Computed values

| Formula | Case | Method | Remark | Result |
|---|---|---|---|---|
| melt-quenched amorphous C:H (16 at.% H, mass density 2.665 g cm⁻³) | - | r2SCAN+rVV10 | a learned potential made the glass; the glass is under strong stress | harmonic heat capacity (500 K) 1.33 J/(g K); harmonic heat capacity (600 K) 1.53 J/(g K) |
| melt-quenched amorphous SiBaGeBOx (Si:Ba:Ge:B = 51:31:11:7) | - | r2SCAN+rVV10 | a learned potential made the glass | mean bond length 2.171 Å; formation energy -2.921 eV/atom |
| melt-quenched amorphous titanium zirconium silicon oxide (Ti0.48Zr0.29Si0.23O2) | - | r2SCAN+rVV10 | a learned potential made the glass | harmonic heat capacity (500 K) 0.731 J/(g K); harmonic heat capacity (600 K) 0.763 J/(g K) |
| amorphous Sn54Ga30In16 oxide | - | r2SCAN+rVV10 | a learned potential made the glass | density 6.335 g/cm³; Young's modulus 127.079 GPa; mean coordination of the cations 5.547; mean bond length 2.043 Å; formation energy -1.819 eV/atom |
| amorphous Sb14Se64Te13S9 | - | r2SCAN+rVV10 | a learned potential made the glass; this method failed its lab check; its conductivities tend to be low | Allen-Feldman thermal conductivity (100 K) 0.131 W/(m K); Allen-Feldman thermal conductivity (150 K) 0.136 W/(m K); Allen-Feldman thermal conductivity (200 K) 0.138 W/(m K); Allen-Feldman thermal conductivity (250 K) 0.139 W/(m K); Allen-Feldman thermal conductivity (400 K) 0.141 W/(m K); Allen-Feldman thermal conductivity (500 K) 0.141 W/(m K) |
| melt-quenched amorphous TiAlTeOx (Ti:Al:Te = 50:20:30) | - | r2SCAN+rVV10 | a learned potential made the glass; this method failed its lab check; its conductivities tend to be low | Allen-Feldman thermal conductivity (600 K) 1.01 W/(m K) |
| melt-quenched amorphous Si-Al-Hf-O-N (cation ratio Si:Al:Hf = 40:31:29, N/(N+O) = 0.26) | - | r2SCAN+rVV10 | a learned potential made the glass | harmonic heat capacity (100 K) 0.154 J/(g K); harmonic heat capacity (150 K) 0.246 J/(g K); harmonic heat capacity (200 K) 0.324 J/(g K); harmonic heat capacity (250 K) 0.388 J/(g K); harmonic heat capacity (300 K) 0.440 J/(g K); harmonic heat capacity (400 K) 0.514 J/(g K) |
| melt-quenched amorphous Si-Y-Al-O-N (cation ratio Si:Y:Al = 49:30:21, N/(N+O) = 0.32) | - | r2SCAN+rVV10 | a learned potential made the glass; this method failed its lab check; its conductivities tend to be low | Allen-Feldman thermal conductivity (100 K) 0.394 W/(m K); Allen-Feldman thermal conductivity (150 K) 0.569 W/(m K); Allen-Feldman thermal conductivity (200 K) 0.698 W/(m K); Allen-Feldman thermal conductivity (250 K) 0.792 W/(m K); Allen-Feldman thermal conductivity (400 K) 0.956 W/(m K); Allen-Feldman thermal conductivity (500 K) 1.01 W/(m K) |
| melt-quenched amorphous LaMgHfOx (La:Mg:Hf = 67:23:10) | - | r2SCAN+rVV10 | a learned potential made the glass | electronic dielectric constant 4.14; static dielectric constant 25.1 |
| amorphous HfAl2O5 | I on O's site | HSE06 | this method failed its lab check; a learned potential made the glass | standard deviation over sites of the transition level above valence band (0/-1) 0.40 eV; standard deviation over sites of the transition level above valence band (+1/-1) 0.36 eV |
| melt-quenched amorphous AlTaHfOx (Al:Ta:Hf = 37:35:28) | - | r2SCAN+rVV10 | a learned potential made the glass | harmonic heat capacity (500 K) 0.416 J/(g K); harmonic heat capacity (600 K) 0.434 J/(g K) |
| melt-quenched amorphous Ge–Se–S (16 at.% Ge, 57 at.% Se and 27 at.% S) | - | r2SCAN+rVV10 | a learned potential made the glass | density 3.63 g/cm³ |
| amorphous Si42Y31La27 oxide | - | r2SCAN | a learned potential made the glass | formation energy -3.440 eV/atom |
| amorphous Ge17Sb8Se75 | - | r2SCAN with HSE06's shift | a learned potential made the glass; this method failed a lab check: Tauc gap, between like materials | calculated Tauc gap 1.662 eV |
| amorphous Ag10Se90 | - | r2SCAN | a learned potential made the glass | static dielectric constant 15.070 |
| melt-quenched amorphous Si-B-O-N (cation ratio Si:B = 53:47, N/(N+O) = 0.46) | - | r2SCAN+rVV10 | a learned potential made the glass | harmonic heat capacity (500 K) 1.07 J/(g K); harmonic heat capacity (600 K) 1.16 J/(g K) |